DFT results

Bi₃GaS₃Te₃ [Pm], ε_biax = -1.2% in the (001) plane | r²SCAN+rVV10 | a: 7.045 angstrom | b-axis lattice constant: 4.069 angstrom | unit-cell edge length c: 10.77 angstrom | volumetric mass density: 6.609 g cm⁻³ | average nearest-neighbor distance ⟨d_NN⟩: 2.674 angstrom | smallest first-neighbour distance of tellurium: 2.657 angstrom
Ba₄AsTe₂I [I4/mmm] | mBEEF | formation energy per atom: -1.89 eV atom⁻¹
Zr₃Fe₂Rh [P4/mmm] | SevenNet-l3i5 (machine-learned potential) | modulus of rigidity (Hill average): 11.14 GPa | polycrystalline Young's modulus (Hill): 32.66 GPa | second-order elastic constant C11: 209.2 GPa | second-order elastic constant C12: 131.1 GPa | second-order elastic constant C13: 136.9 GPa | second-order elastic constant C33: 209.0 GPa
MgAl₂GeO₆ [R3] | MACE-MPA-0 (machine-learned potential) | second-order elastic constant C44: 105.1 GPa | Hill-averaged Poisson ratio: 0.254 | longitudinal acoustic velocity (polycrystalline average): 8.991 km/s | transverse elastic wave velocity in the polycrystal: 5.161 km/s | θ_D from the mean sound velocity: 810.5 K